First-principles data

Within DD-RSH-CAM, a potassium dopant on an aluminum site (KAl) in Ga7AlAs8 (F-43m) (ordered phase of the alloy) is found to have a nearest-neighbour K–As distance, charge state 0 of 2.82 Å, a K displacement from the ideal lattice site, charge state 0 of 1.18 Å, a nearest-neighbour K–As distance, charge state -1 of 2.80 Å, a K displacement from the ideal lattice site, charge state -1 of 1.04 Å, a nearest-neighbour K–As distance, charge state -2 of 2.86 Å and a K displacement from the ideal lattice site, charge state -2 of 1.00 Å.